First-principles data

Na3SbO [Cmc21] by G₀W₀@r²SCAN => calculated difference between the direct and fundamental G0W0 band gaps without excitonic effects 0.06 eV